DFT results

| compound | case | method | remark | segregation energy relative to a substitutional site in bulk Al (negative = favorable segregation) [eV] |
|---|---|---|---|---|
| Cu at the Σ11 (113)[1-10] symmetric tilt grain boundary of fcc Al | one solute per 0.93 nm² of GB, occupying the Al site that is most compressed | r²SCAN | this method missed its lab check | 0.05 |
| Ti at the coincidence interface of Al(111) with Ti-terminated TiN(111) | substituting on the most open Al site, one solute atom per 0.90 nm², matched at 13:12 surface cells, rotated by 16.1°, TiN strained by -1.7% and -1.7% | r²SCAN | not checked against measurements; an idealized interface, with no sites tried inside the TiN; may depend on the cell's size | 0.99 |
| Sn at the coincidence interface of Al(111) with Al2-terminated α-Al2O3(0001) | substituting on the most open Al site, one solute atom per 0.83 nm², matched at 3:1 surface cells, rotated by 30°, Al2O3 strained by 2.8% and 2.8% | r²SCAN | not checked against measurements; an idealized interface, with no sites tried inside the Al2O3; the interface's composition is only metastable | -0.31 |